Calculations on SnPt₂O₆ [C2/m] with SevenNet-l3i5+D3(BJ) (machine-learned potential) (remark: without LO-TO splitting) yield a top optical phonon of 581 cm-1.
With PET-OMAD-S (machine-learned potential), we obtain for Ba₂Ag₄InSi₃ [P4̄m2] (remark: without LO-TO splitting) a top optical phonon of 252 cm-1.
Calculations on C₁₀H₈BF₂N₂ [P1̄] with r2SCAN+D3(BJ) (remark: without LO-TO splitting) yield a top optical phonon of 3219 cm-1.
With SevenNet-0 (machine-learned potential), we obtain for PtNiGeSi [Pm] (remark: without LO-TO splitting) a top optical phonon of 355 cm-1.
With PET-OMAD-S (machine-learned potential), we obtain for InAl₂P₂Sb [Cm] (remark: without LO-TO splitting) a top optical phonon of 429 cm-1.
With PBEsol, we obtain for ZrRhGa [Pnma] (remark: without LO-TO splitting) a top optical phonon of 273 cm-1.
Calculations on Ni₂Cu₃In₅ [P3m1] with PET-OMat-S (machine-learned potential) (remark: without LO-TO splitting) yield a top optical phonon of 224 cm-1.
Calculations on HgMg₂S₃ [P3m1] with PET-OMat-S (machine-learned potential) (remark: without LO-TO splitting) yield a top optical phonon of 357 cm-1.